SG4 predicts that Sr2SH2 (P-3m1) ([1-100], [0001] shear strain component = +6.75%) has an onset of strong absorption (10 per μm) of 3.083 eV, a reflectance at 589 nm of 15.84 %, a refractive index at 589 nm of 2.322, an extinction coefficient at 589 nm of 0.000, a refractive index at 193 nm of 2.057 and an extinction coefficient at 193 nm of 1.433.

r²SCAN gives Cs2AlGaC4O12 (P-1) (+2% strain along [100], no Poisson relaxation) an onset of strong absorption (10 per μm) of 5.851 eV, a reflectance at 589 nm of 6.320 %, a refractive index at 589 nm of 1.672, an extinction coefficient at 589 nm of 0.000, a refractive index at 193 nm of 1.977 and an extinction coefficient at 193 nm of 0.275.